RPBE run on MnZnPd2 (1 1 0) (Pmmm, #47), d_slab = 6.7 Å finished: electronic density of states near the Fermi level (within about 0.2 eV) = 0.389 states/eV per atom, spin polarisation of the electronic states near the Fermi level = -21.01 %, largest atomic spin magnetic moment = 4.323 μ_B
HSEsol run on anatase TiO2 (I41/amd), (100) surface, 5.7 Å film finished: electron affinity χ = 4.34 eV; vs measured: TiO2 (anatase, I41/amd): electron affinity = 3.9 eV